DFT results

HSE06 on r2SCAN geometries run on glassy InGaZnO4, O atom (bonded to 1 In, 1 Ga and 1 Zn; 2.71 Å from the defect) at interstitial H (charge +1; as a hydroxyl; nearest metals Zn at 2.5 Å, Ga at 2.5 Å, In at 2.6 Å, Zn at 2.6 Å and In at 2.9 Å) (remark: such values missed their lab check; a learned potential made the glass; includes a lasting rearrangement of the glass) finished: ¹⁷O quadrupolar coupling constant C_Q = 4.61 MHz
r2SCAN+rVV10 run on α-cristobalite SiO2(101) with 4.9 F per nm², etch step (*O)2SiF2 + H2O(g) → (*O)SiF2(OH) + *OH (H2O breaking the Si-O back bond; once the site has reacted with 1 HF), 1.63 nm² cell (remark: charges from the smooth valence density) finished: total Bader charge of the gas-derived atoms at the transition state = -0.03 e, net charge of the gas-derived atoms from Bader analysis of the adsorbed product state = -0.09 e
transition-state theory on rev-vdW-DF2//r2SCAN+rVV10 run on clean Ru(0001) surface, reaction Ru(EtCp)2 → C14H17Ru* + H* (by C-H scission; Ru(EtCp)2 = bis(ethylcyclopentadienyl)ruthenium) at a full inhibitor layer of 1,3-dimethylimidazol-2-ylidene (bound by IMe → C5H7N2* + ½ H2; 3.8 per nm²), less one molecule per cell,, 1.57 nm² cell, gas at 10 Pa (remark: not checked against measurements; assumes that the H is carried off; with estimated vibrations) finished: log10 of the site-normalised net rate (s⁻¹) at 150 °C, parallel reactions not considered = -2.9, log10 of the site-normalised net rate (s⁻¹) at 250 °C, parallel reactions not considered = -2.7, log10 of the site-normalised net rate (s⁻¹) at 350 °C, parallel reactions not considered = -2.5
r2SCAN+rVV10 run on initially bare CoSi2(111), ending in a Si-Co-Si trilayer, after adsorbing 3.6 H per nm², 1.10 nm² cell finished: Φ = 4.99 eV, Δφ vs. the unmodified surface = -0.34 eV
HSE06 run on zinc(II) oxide (ZnO), tin on the zinc site (SnZn), charge +1, spin 1/2, about C3v symmetry, nucleus: O with 4 Zn at 1.97 to 2.02 Å, 3.17 Å from the atom with the most spin (remark: probably depends on the cell's size) finished: isotropic ¹⁷O hyperfine constant A_iso = -30.9 MHz, axial component of the ¹⁷O hyperfine tensor, (A∥ − A_iso)/2 = -1.52 MHz, ¹⁷O C_Q = 0.28 MHz, EFG asymmetry parameter η = 0.00, spin density integrated over the atom's Voronoi cell = 0.016 electrons, integrated s spin density inside the atomic PAW sphere = 0.003 electrons
r2SCAN on HSE06 geometries run on beta-silicon nitride, titanium on the silicon site (TiSi), charge -2, spin 1, about Cs symmetry, nucleus: Si with 4 N at 1.64 to 1.77 Å, 2.97 Å from the atom with the most spin, mean of 2 alike finished: spin density integrated over the atom's Voronoi cell = 0.050 electrons
r2SCAN run on Σ85 (11 7 0)[001] symmetric tilt grain boundary in bcc Mo (remark: this method missed its lab check) finished: excess energy of the grain boundary per unit area = 2.021 J m⁻², excess volume per unit interface area = 0.21 angstrom
RPBE//rev-vdW-DF2 run on the reaction Mo(NH2)(CO)4* → Mo(NH)(CO)4* + H* on Mo/N-terminated β-Mo2N(001) (remark: only an estimate, as no saddle converged) finished: reaction barrier measured from the adsorbed reactant = 1.18 eV
r2SCAN+rVV10 run on Si(100)-2×1:H, with a single H on every dimer atom, GeCl4 adsorbed, 1.18 nm² cell finished: supercell dipole moment change due to adsorption, positive when the positive end points to the vacuum = 0.00 e Å, adsorption-energy ZPE correction = 0.01 eV, entropy change upon adsorption within the harmonic approximation, T = 250 °C, p = 1 bar = -149 J/(mol K)
r2SCAN+rVV10 run on hydroxylated (0001) surface of α-Al2O3 with a bridging OH density of 15.3 nm⁻², O atom (bonded to C and Al; accepting 2 H bonds from O) of intact adsorbed AlMe2(OiPr), coverage 0.73 per nm² finished: oxygen–carbon bond length = 1.42 angstrom, oxygen–aluminum bond length = 1.78 angstrom, length of the shortest hydrogen bond accepted from O (H to acceptor) = 1.65 angstrom, height h above the top non-H atom of the adsorbate-free slab = 2.2 angstrom
rev-vdW-DF2 run on arsenic replacing one host atom in the outermost plane of the iridium (111) surface, As relaxes off the site finished: perpendicular height of arsenic measured from the outermost atoms of the clean surface = 0.89 angstrom, off-centre displacement of the arsenic atom = 1.02 angstrom, distance from the arsenic atom to its nearest iridium neighbor = 2.50 angstrom, As Bader charge = 0.26 e, max. host atom displacement = 0.07 angstrom
HSE06 run on HfO2 in Pca21, vacancy of Hf, net spin 1 μB at charge -3 and 0 μB at charge -4, in a metastable form at charge -4 (remark: one charge is never the lowest (negative U); the carrier changes its orbital on the way; such barriers missed their lab check, and real ones can be far lower) finished: E_b,n (classical, CC diagram, q = -3 before capture) = 1.02 eV, non-radiative electron-capture barrier by Marcus theory, starting from charge state -3 = 1.14 eV, nonradiative hole capture barrier in the Marcus approximation, charge state -4 before capture = 0.02 eV
PBEsol run on N at the Σ13 (431)[-111] symmetric tilt grain boundary in fcc Cu, 1.02 solute atoms per nm² (remark: the same calculation in r2SCAN missed its lab check) finished: most negative segregation energy among the sites, from the most stable site in bulk Cu (negative = attractive) = -0.77 eV
optB88-vdW//rev-vdW-DF2 run on the reaction CH3CH* → CH3* + CH* on Pt(111) (remark: not checked against measurements) finished: reaction energy at infinite separation of the adsorbed species = -0.35 eV
a collision-limit estimate on ωB97M-V//PBE0-D3(BJ) with Lindemann falloff run on gas-phase reaction CHCCHCHCHO → CHCCHCHCO + H (remark: not checked against measurements) finished: log k upper limit (base 10, k in s⁻¹) at 300 °C and 100 Pa N2 = -13.9